Relaxed structures from a DFT study of As on Al's site at the As core of the 30° Shockley partial in AlAs (F-43m)

They can include metastable forms and reference structures, such as a clean host or a free molecule. Learned potentials proposed many of the starting structures, and made any amorphous part.

The defect in the dipole's cell (Al287As289), relaxed in r2SCAN:
576
Lattice="21.4726 -19.6914 0.9582 20.3661 19.6914 -0.876 0 0 16.0645" pbc="T T T"
As 12.508 9.447 -0.389
Al 14.85 10.244 -0.264
Al 28.77 10.239 -0.311
As 24.175 6.128 -0.18
As 17.205 6.162 -0.224
Al 26.489 6.945 -0.233
Al 19.532 6.958 -0.182
As 19.515 9.416 -0.193
As 26.465 9.404 -0.235
Al 21.836 10.225 -0.185
As 14.88 12.705 -0.234
Al 17.215 13.515 -0.157
Al 24.157 13.5 -0.176
Al 24.237 3.669 -0.123
As 21.843 12.685 -0.147
As 17.283 15.974 -0.065
As 24.189 15.96 -0.099
Al 22.043 0.391 0.031
Al 19.617 16.806 -0.042
As 13.081 -0.42 0.13
As 19.728 -0.431 0.059
As 15.37 0.51 0.108
As 17.593 -3.726 0.235
Al 19.895 -2.887 0.179
Al 26.905 -2.861 0.223
Al 13.089 -2.924 0.308
As 29.341 -6.944 0.38
As 31.691 -3.587 0.367
Al 10.759 -6.295 0.474
Al 31.669 -6.07 0.468
As 10.825 -3.873 0.481
As 8.415 -7.005 0.597
Al 6.122 -2.898 0.713
Al 34.048 -2.814 0.824
As 6.192 -0.425 0.846
Al 3.942 0.443 0.956
As 41.288 -0.423 1.065
Al 38.985 0.408 1.13
As 34.212 -0.372 1.226
As 4.244 2.888 1.206
Al 6.6 3.694 1.267
As 6.655 6.154 1.368
Al 34.542 3.744 1.477
As 34.581 6.193 1.515
Al 8.999 6.949 1.544
As 11.433 2.838 1.649
As 32.232 3.019 1.634
Al 11.343 10.285 1.599
Al 13.742 3.722 1.73
As 13.695 6.177 1.696
Al 29.946 7 1.657
As 29.931 9.446 1.678
As 9.655 -0.604 1.765
Al 27.711 3.679 1.825
As 20.686 6.114 1.832
As 27.652 6.139 1.768
Al 23.007 6.935 1.827
Al 16.033 6.967 1.777
As 16.021 9.427 1.757
As 22.988 9.397 1.818
Al 18.351 10.234 1.814
Al 25.304 10.214 1.781
As 25.306 12.673 1.815
As 30.075 -0.425 1.917
As 18.391 2.82 1.851
As 25.405 2.855 1.888
Al 20.723 3.65 1.884
As 18.37 12.694 1.853
Al 20.694 13.51 1.871
Al 23.071 16.803 1.935
As 23.242 -0.427 2.038
Al 25.549 0.399 2.001
As 20.751 15.971 1.958
Al 11.838 0.442 2.079
Al 18.57 0.356 2.083
As 18.763 -16.821 2.21
Al 21.078 -15.993 2.171
As 21.078 -3.702 2.193
Al 23.393 -2.88 2.188
As 21.146 -13.534 2.251
Al 16.525 -12.701 2.312
Al 23.467 -12.71 2.256
As 23.492 -10.25 2.287
As 16.531 -10.247 2.341
Al 18.847 -9.442 2.295
Al 25.818 -9.43 2.325
As 18.827 -6.988 2.286
As 25.811 -6.97 2.299
Al 21.139 -6.159 2.261
As 14.15 -3.753 2.342
As 28.096 -3.685 2.271
Al 16.478 -3.022 2.312
Al 30.419 -2.825 2.304
As 16.351 -0.633 2.293
Al 32.21 0.667 2.301
Al 14.178 -6.205 2.368
Al 28.138 -6.142 2.364
Al 9.591 -3.01 2.404
As 30.495 -10.265 2.461
Al 11.888 -9.467 2.47
As 11.874 -7.02 2.506
As 32.839 -6.93 2.507
Al 7.248 -6.204 2.616
Al 35.186 -6.15 2.723
As 7.276 -3.75 2.671
Al 7.531 0.421 2.738
As 35.243 -3.691 2.813
Al 37.599 -2.884 2.909
As 2.861 -0.423 2.969
Al 0.564 0.416 3.031
As 37.822 -0.43 3.115
Al 35.518 0.373 3.215
As 7.821 2.833 3.261
As 35.664 2.854 3.445
Al 33.426 6.986 3.544
Al 10.185 3.605 3.596
As 10.179 6.089 3.58
As 12.508 9.439 3.632
Al 31.136 3.82 3.675
As 31.095 6.253 3.663
Al 12.505 6.966 3.681
Al 28.775 10.24 3.702
As 14.929 2.824 3.771
As 28.878 2.86 3.822
As 17.201 6.124 3.795
As 24.18 6.131 3.832
Al 19.528 6.942 3.834
Al 26.492 6.953 3.779
As 19.512 9.404 3.822
As 26.466 9.411 3.779
Al 14.847 10.244 3.754
Al 21.834 10.222 3.83
As 14.87 12.708 3.785
Al 24.168 13.507 3.838
As 21.922 2.85 3.902
Al 17.254 3.661 3.855
Al 24.234 3.672 3.884
As 21.851 12.685 3.867
Al 17.206 13.514 3.863
As 24.23 15.973 3.914
As 26.679 -0.421 4.044
Al 22.09 0.396 4.042
Al 28.983 0.383 3.961
As 17.265 15.973 3.96
Al 19.597 16.803 3.978
As 19.799 -0.436 4.072
Al 15.095 0.369 4.119
As 22.228 -16.815 4.173
Al 17.601 -16.001 4.232
Al 24.556 -15.984 4.179
As 24.572 -3.698 4.218
Al 19.924 -2.892 4.204
Al 26.893 -2.867 4.246
As 12.753 -0.44 4.211
As 17.668 -13.537 4.305
As 24.629 -13.524 4.266
Al 19.984 -12.718 4.268
Al 26.96 -12.704 4.325
As 20.003 -10.258 4.302
As 26.995 -10.239 4.345
Al 22.321 -9.433 4.293
As 22.307 -6.974 4.277
Al 17.683 -6.222 4.324
Al 24.63 -6.155 4.294
As 17.651 -3.787 4.301
Al 12.966 -2.898 4.319
As 13.065 -10.264 4.447
Al 15.373 -9.449 4.364
Al 29.329 -9.414 4.445
As 15.358 -6.999 4.361
As 29.344 -6.939 4.395
As 31.706 -3.578 4.379
Al 10.691 -6.157 4.498
Al 31.673 -6.065 4.481
As 10.653 -3.666 4.513
As 8.395 -6.997 4.612
Al 6.187 -2.897 4.723
Al 34.086 -2.845 4.827
As 6.452 -0.43 4.812
Al 4.107 0.413 4.941
Al 32.279 0.666 4.891
As 41.223 -0.425 5.092
Al 38.924 0.41 5.165
As 4.27 2.87 5.213
As 34.422 -0.439 5.26
Al 6.614 3.682 5.267
As 6.662 6.146 5.372
Al 34.564 3.749 5.478
As 34.59 6.196 5.534
Al 9 6.947 5.551
Al 11.342 10.286 5.613
As 11.391 2.789 5.689
As 32.275 2.997 5.654
As 13.691 6.117 5.702
Al 29.942 7.012 5.687
As 29.932 9.456 5.699
Al 13.74 3.646 5.759
Al 27.702 3.685 5.813
As 20.701 6.129 5.849
As 27.65 6.145 5.781
Al 16.025 6.944 5.788
Al 23.018 6.942 5.841
As 16.016 9.408 5.768
As 22.989 9.4 5.835
Al 18.347 10.223 5.827
Al 25.303 10.21 5.798
As 25.296 12.666 5.836
As 18.45 2.856 5.885
As 25.397 2.858 5.898
Al 20.767 3.672 5.906
As 18.37 12.685 5.864
Al 20.693 13.507 5.882
Al 23.073 16.807 5.936
As 30.269 -0.357 5.959
Al 18.625 0.403 6.048
Al 25.524 0.402 6.036
As 20.754 15.968 5.963
As 16.333 -0.432 6.101
As 23.23 -0.428 6.073
As 18.747 -16.82 6.227
Al 21.066 -15.992 6.189
As 21.085 -3.704 6.226
Al 16.449 -2.891 6.242
Al 23.397 -2.881 6.213
As 21.14 -13.533 6.268
Al 16.531 -12.699 6.33
Al 23.461 -12.703 6.273
As 23.492 -10.243 6.303
Al 18.853 -9.452 6.327
Al 25.819 -9.421 6.342
As 18.838 -7.003 6.334
As 25.819 -6.959 6.315
Al 21.144 -6.161 6.286
As 14.149 -3.723 6.305
As 28.12 -3.662 6.283
Al 30.448 -2.785 6.315
Al 11.655 0.393 6.279
As 16.534 -10.246 6.366
Al 14.189 -6.182 6.364
Al 28.148 -6.125 6.378
As 30.494 -10.267 6.473
Al 11.892 -9.463 6.454
As 11.885 -7.015 6.452
As 32.835 -6.928 6.523
Al 7.237 -6.22 6.644
Al 9.542 -3.014 6.642
Al 35.181 -6.149 6.749
As 7.237 -3.773 6.726
As 35.23 -3.689 6.855
Al 37.584 -2.877 6.937
As 2.88 -0.417 6.916
Al 0.579 0.415 7
Al 7.372 0.443 6.959
As 37.773 -0.42 7.174
As 9.542 -0.606 7.261
Al 35.47 0.434 7.304
As 7.779 2.864 7.296
As 35.663 2.891 7.475
Al 10.162 3.62 7.616
As 10.169 6.099 7.593
Al 33.422 6.998 7.558
As 12.509 9.43 7.637
Al 31.114 3.758 7.666
As 31.106 6.209 7.669
Al 12.505 6.953 7.68
Al 28.767 10.233 7.721
As 14.957 2.863 7.809
As 28.844 2.887 7.828
As 17.211 6.144 7.813
Al 26.492 6.944 7.799
As 19.512 9.41 7.839
As 26.463 9.401 7.797
Al 14.849 10.236 7.766
Al 21.833 10.222 7.847
As 14.879 12.699 7.797
Al 29.022 0.437 7.914
As 21.934 2.854 7.93
Al 17.278 3.688 7.873
Al 24.246 3.673 7.908
As 24.179 6.13 7.852
Al 19.536 6.952 7.85
As 21.838 12.681 7.885
Al 17.214 13.511 7.875
Al 24.151 13.497 7.856
As 24.177 15.956 7.934
As 26.722 -0.41 8.035
As 17.282 15.971 7.967
Al 19.616 16.804 7.991
As 19.758 -0.42 8.091
Al 15.241 0.425 8.095
Al 22.065 0.398 8.065
As 22.232 -16.817 8.179
Al 24.56 -15.985 8.182
As 24.587 -3.692 8.236
Al 19.903 -2.876 8.214
As 12.996 -0.457 8.166
Al 17.608 -15.995 8.257
As 17.672 -13.533 8.325
As 24.629 -13.526 8.272
Al 19.988 -12.72 8.29
Al 26.962 -12.713 8.333
As 20.013 -10.263 8.327
Al 22.328 -9.432 8.313
As 22.317 -6.973 8.297
Al 17.655 -6.158 8.319
Al 24.638 -6.15 8.312
As 17.593 -3.697 8.269
Al 13.02 -2.922 8.326
Al 26.908 -2.859 8.257
As 26.994 -10.246 8.357
Al 15.364 -9.433 8.378
As 15.341 -6.974 8.376
As 29.34 -6.941 8.41
As 31.69 -3.582 8.397
As 13.048 -10.236 8.464
Al 29.325 -9.416 8.456
Al 10.746 -6.311 8.504
Al 31.666 -6.062 8.495
As 10.784 -3.898 8.511
As 8.404 -7.016 8.629
Al 6.108 -2.9 8.746
Al 34.048 -2.812 8.855
As 6.154 -0.426 8.882
Al 3.915 0.444 8.989
As 41.289 -0.425 9.098
Al 38.986 0.407 9.162
As 4.235 2.887 9.236
As 34.213 -0.371 9.258
Al 6.591 3.694 9.294
As 6.649 6.155 9.396
Al 34.542 3.746 9.51
As 34.582 6.196 9.547
Al 8.992 6.952 9.566
Al 11.337 10.298 9.612
As 11.431 2.832 9.675
As 32.232 3.021 9.667
As 13.696 6.159 9.711
Al 29.95 7.005 9.69
As 29.936 9.452 9.711
As 9.597 -0.613 9.792
Al 13.753 3.7 9.772
As 27.656 6.143 9.801
Al 16.033 6.963 9.806
As 16.021 9.423 9.787
Al 18.351 10.232 9.846
Al 25.306 10.216 9.813
As 25.303 12.674 9.847
As 18.446 2.865 9.91
As 25.409 2.859 9.923
Al 20.766 3.677 9.926
Al 27.714 3.682 9.859
As 20.701 6.134 9.867
Al 23.019 6.947 9.86
As 22.991 9.405 9.851
As 18.369 12.692 9.885
Al 20.693 13.51 9.904
As 30.075 -0.423 9.951
Al 25.554 0.403 10.038
As 20.75 15.97 9.993
Al 23.07 16.803 9.971
As 23.248 -0.422 10.077
Al 11.778 0.419 10.08
Al 18.605 0.414 10.093
As 18.763 -16.822 10.243
Al 21.078 -15.996 10.205
As 21.081 -3.696 10.228
Al 23.397 -2.876 10.223
As 16.302 -0.406 10.16
As 21.148 -13.538 10.286
Al 16.526 -12.698 10.345
Al 23.468 -12.712 10.289
As 23.495 -10.251 10.321
Al 18.847 -9.432 10.329
As 18.827 -6.974 10.32
As 25.814 -6.97 10.333
Al 21.142 -6.154 10.295
As 28.098 -3.684 10.305
Al 16.441 -2.867 10.274
Al 30.42 -2.822 10.337
Al 32.211 0.67 10.334
As 16.532 -10.242 10.373
Al 25.819 -9.43 10.358
Al 14.184 -6.17 10.395
Al 28.14 -6.141 10.397
As 14.145 -3.707 10.354
Al 9.57 -3.014 10.435
As 30.491 -10.262 10.486
Al 11.893 -9.456 10.502
As 11.883 -7.006 10.536
As 32.836 -6.92 10.529
Al 7.244 -6.207 10.648
As 7.261 -3.755 10.704
Al 35.185 -6.148 10.751
As 35.244 -3.689 10.844
Al 7.504 0.42 10.767
Al 37.599 -2.883 10.941
As 2.856 -0.424 11.011
As 37.823 -0.43 11.148
Al 0.561 0.415 11.068
Al 35.52 0.374 11.247
As 7.809 2.834 11.285
As 35.665 2.855 11.477
Al 10.168 3.617 11.605
As 10.171 6.1 11.599
Al 33.428 6.992 11.576
As 12.5 9.471 11.64
Al 31.137 3.823 11.708
As 31.097 6.256 11.696
Al 12.486 7.008 11.67
Al 28.778 10.244 11.733
As 14.916 2.89 11.826
As 17.203 6.142 11.831
Al 26.496 6.956 11.813
As 26.47 9.414 11.812
Al 14.846 10.253 11.78
As 14.871 12.715 11.815
As 21.931 2.857 11.948
As 28.879 2.861 11.856
Al 17.257 3.684 11.894
Al 24.243 3.676 11.923
As 24.184 6.134 11.867
Al 19.532 6.952 11.868
As 19.515 9.412 11.856
Al 21.838 10.227 11.864
As 21.854 12.69 11.901
Al 17.208 13.518 11.895
Al 24.172 13.51 11.873
As 24.234 15.976 11.95
Al 28.985 0.384 11.996
As 17.266 15.976 11.992
Al 19.598 16.804 12.012
As 19.781 -0.422 12.098
As 26.681 -0.42 12.08
Al 15.048 0.445 12.1
Al 22.083 0.402 12.074
As 22.228 -16.816 12.207
Al 24.555 -15.984 12.212
Al 19.916 -2.879 12.228
As 12.738 -0.424 12.216
Al 17.602 -16 12.264
As 17.669 -13.536 12.336
As 24.63 -13.524 12.3
Al 19.985 -12.716 12.299
As 20.005 -10.256 12.332
Al 22.323 -9.433 12.325
As 22.309 -6.973 12.309
Al 17.667 -6.163 12.328
Al 24.632 -6.155 12.327
As 17.612 -3.702 12.275
As 24.574 -3.698 12.252
Al 12.962 -2.881 12.341
Al 26.895 -2.866 12.281
Al 26.96 -12.704 12.357
As 26.997 -10.239 12.377
Al 15.375 -9.436 12.392
As 15.357 -6.981 12.386
As 29.346 -6.939 12.427
As 31.707 -3.578 12.41
As 13.068 -10.256 12.48
Al 29.331 -9.414 12.475
Al 10.693 -6.15 12.527
Al 31.675 -6.065 12.511
As 10.654 -3.657 12.539
As 8.398 -6.993 12.643
Al 6.192 -2.895 12.761
Al 34.087 -2.844 12.859
As 6.46 -0.429 12.857
Al 32.281 0.667 12.923
Al 4.113 0.413 12.98
As 41.223 -0.424 13.13
Al 38.925 0.411 13.199
As 4.271 2.871 13.245
As 34.423 -0.439 13.292
Al 6.614 3.684 13.298
As 6.664 6.147 13.404
Al 34.565 3.75 13.51
As 34.591 6.198 13.565
Al 9.003 6.95 13.581
Al 11.343 10.29 13.642
As 11.372 2.832 13.697
As 32.276 2.998 13.687
Al 13.668 3.793 13.733
As 13.662 6.232 13.693
Al 29.942 7.013 13.721
As 29.932 9.458 13.731
Al 27.702 3.685 13.848
As 27.65 6.146 13.814
Al 16.021 6.972 13.816
As 16.019 9.431 13.799
Al 25.307 10.215 13.831
As 18.43 2.858 13.926
As 25.398 2.857 13.936
Al 20.755 3.671 13.944
As 20.698 6.13 13.883
Al 23.017 6.943 13.874
As 22.992 9.402 13.868
Al 18.351 10.235 13.86
As 18.373 12.694 13.897
As 25.305 12.673 13.869
Al 20.698 13.512 13.915
As 16.301 -0.466 14.033
As 30.272 -0.359 13.992
As 20.758 15.972 13.997
Al 23.078 16.809 13.971
As 23.218 -0.428 14.105
Al 18.605 0.407 14.081
Al 25.517 0.4 14.069
Al 21.067 -15.991 14.222
As 21.075 -3.701 14.249
Al 23.39 -2.881 14.242
As 18.748 -16.819 14.26
As 21.142 -13.532 14.3
Al 23.463 -12.703 14.306
As 23.494 -10.243 14.335
Al 18.848 -9.436 14.345
As 18.826 -6.981 14.335
As 25.821 -6.96 14.348
Al 21.14 -6.158 14.312
As 14.141 -3.729 14.325
As 28.122 -3.664 14.316
Al 16.436 -2.917 14.282
Al 30.45 -2.788 14.349
Al 11.727 0.456 14.296
Al 16.532 -12.696 14.36
As 16.533 -10.242 14.392
Al 25.822 -9.422 14.375
Al 14.186 -6.189 14.396
Al 28.151 -6.127 14.412
As 30.496 -10.265 14.505
Al 11.891 -9.462 14.487
As 11.882 -7.013 14.483
As 32.836 -6.926 14.555
Al 7.247 -6.21 14.677
Al 9.572 -2.995 14.677
Al 35.182 -6.147 14.781
As 7.263 -3.759 14.761
As 35.23 -3.688 14.887
Al 37.584 -2.875 14.969
As 2.889 -0.415 14.955
Al 0.586 0.417 15.037
Al 7.419 0.445 14.99
As 37.772 -0.418 15.207
As 9.617 -0.582 15.299
Al 35.47 0.434 15.336
As 7.784 2.87 15.329
As 35.664 2.891 15.506
Al 10.162 3.632 15.649
As 10.172 6.108 15.628
Al 33.421 6.995 15.589
As 14.842 3.068 15.727
Al 31.114 3.756 15.698
As 31.105 6.207 15.701
Al 12.502 6.976 15.72
Al 29.02 0.435 15.945
As 28.845 2.884 15.861
Al 17.216 3.706 15.886
As 21.922 2.847 15.963
As 26.719 -0.412 16.064
As 22.235 -16.815 16.212
Al 24.564 -15.986 16.216
Al 17.608 -15.993 16.289
As 24.632 -13.526 16.306
Al 19.986 -12.714 16.317
As 20.008 -10.256 16.347
Al 22.326 -9.431 16.342
As 22.313 -6.972 16.324
Al 17.658 -6.179 16.344
Al 24.635 -6.151 16.341
As 24.582 -3.693 16.264
As 17.671 -13.531 16.355
Al 26.966 -12.714 16.368
As 26.997 -10.247 16.391
Al 15.363 -9.441 16.409
As 15.34 -6.985 16.406
As 13.046 -10.241 16.495
Al 29.329 -9.42 16.492
